Computed values

With r²SCAN+U, we obtain for spinel tricobalt tetraoxide a minimum zone-centre optical phonon frequency over the two magnetic orderings of 202 1/cm and a Γ-point spin-phonon shift of 11 1/cm.

Calculations on bismuth sulfide chloride (Pmmn) with r²SCAN yield an electron band mass of 0.38 m_0.

With r²SCAN, we obtain for Cs14Zr7AsF39 (P3) (remark: without LO-TO splitting) a highest Γ-point phonon frequency of 567 1/cm.

With r²SCAN, we obtain for Br₁₇Li₁₀Sc₃Te (P1) (remark: without LO-TO splitting) a highest Γ-point phonon frequency of 329 1/cm.

With r²SCAN, we obtain for KCu8Se8 (Cmmm) a mean atomic volume of 21.8 A^3/atom.

With r²SCAN, we obtain for the rubidium hafnium fluoride RbHfF₅ (P2₁2₁2₁) a ΔEf of -3.81 eV atom⁻¹.

With r²SCAN with independent particles and r²SCAN's gap, where absorption reaches 1 per μm, we obtain for InNOSr (P6₃mc) a threshold energy hν for an absorption coefficient of 1 per micron of 1.27 eV.

With PBE, we obtain for the Nb-V-Ru compound Nb₂VRu (P4/mmm) a theoretical density of 8.88 g/cc, a ΔE vs. competing phases of 15 meV atom⁻¹, an energy of cohesion of 6.74 eV atom⁻¹ and a N(EF) of 0.60 per eV per atom.

Calculations on AgMoO2(AsO4) (Pna21) with HSE06 yield a theoretical min. direct gap of 3.34 eV.

With r²SCAN+rVV10, we obtain for the sodium gallium selenide NaGaSe₂ (I4̄2d) a ΔEf of -1.00 eV atom⁻¹.

With r²SCAN+rVV10, we obtain for Tl4BaI6 (I4/mmm) a ΔEf of -1.07 eV atom⁻¹.

Calculations on the lithium copper sulfide LiCuS₄ (Pna2₁) (anion: S) with r²SCAN yield an energy change on hydrolysis to give H₂S of -0.28 eV per H₂O.